Simulation summary

CCSD(T)//ωB97X-D3(BJ) run on gas-phase dissociative electron attachment e⁻ + InMe3 → InMe2 + CH3⁻ (remark: not checked against measurements) finished: 0 K thermochemical threshold energy = 2.66 eV
r²SCAN-D4//ωB97X-D3(BJ) run on gas-phase EI fragmentation HfF3 + e⁻ → [HfF2]⁺ + F + 2e⁻ (remark: not checked against measurements) finished: 0 K thermochemical threshold energy = 14.44 eV
PBE0-D3(BJ)//ωB97X-D3(BJ) run on gas-phase negative ion formation via e⁻ + CH2F → CH2 + F⁻ (remark: not checked against measurements) finished: 0 K thermochemical threshold energy = 1.90 eV
CCSD(T)//ωB97X-D3(BJ) run on the gas-phase dissociative ionization e⁻ + HOCO → C(OH) + O⁺ + 2 e⁻, parent molecule: hydroxyformyl radical (remark: not checked against measurements) finished: 0 K thermochemical threshold energy = 20.01 eV
r²SCAN-D4//ωB97X-D3(BJ) run on the gas-phase ion-pair formation e⁻ + FeI2(CO)3 → FeI2(CO)2⁻ + CO⁺ + e⁻ (remark: not checked against measurements; a ground state's spin is unsure) finished: 0 K thermochemical threshold energy = 11.46 eV
ωB97M-V//ωB97X-D3(BJ) run on the gas-phase dissociative electron attachment e⁻ + RuF2(NH2) → RuF2⁻ + NH2 (remark: not checked against measurements; a ground state's spin is unsure) finished: 0 K thermochemical threshold energy = 0.13 eV
PBE0-D3(BJ)//ωB97X-D3(BJ) run on O atom elimination from RuO2H upon gas-phase electron capture to leave the Ru(O)H⁻ anion (remark: not checked against measurements; a ground state's spin is unsure) finished: 0 K thermochemical threshold energy = 3.62 eV
PBE0-D3(BJ)//ωB97X-D3(BJ) run on Cl atom elimination from NbO2Cl upon gas-phase electron capture to leave the NbO2⁻ anion (remark: not checked against measurements) finished: 0 K thermochemical threshold energy = 3.00 eV